Simulation summary

Formula, Case, Method, Remark, Result
zinc cluster (n = 6) on a bare theta-phase TaN(0001) substrate with an tantalum-terminated surface, lowest-energy 3D or upright configuration, PBEsol, -, "shortest Zn-Zn distance in the cluster 2.46 Å; shortest adsorbate–Ta(surface) distance 2.59 Å; Q_Bader of the cluster -1.05 e; Hirshfeld net spin population N↑ − N↓ of the cluster 0.0 μB; metal–support adhesion energy of the whole cluster, with the free cluster held in its adsorbed shape (positive if bound) 10.54 eV"
"cluster of 3 Zn atoms on pristine, unpassivated wurtzite ZnO(10-10)", most stable of the structures adsorbed flat, r2SCAN+rVV10, the flat form isn't level, "shortest Zn-Zn distance in the cluster 2.50 Å; shortest adsorbate–O(surface) distance 1.94 Å; Q_Bader of the cluster 0.77 e; Hirshfeld net spin population N↑ − N↓ of the cluster 0.0 μB; metal–support adhesion energy of the whole cluster, with the free cluster held in its adsorbed shape (positive if bound) 2.99 eV"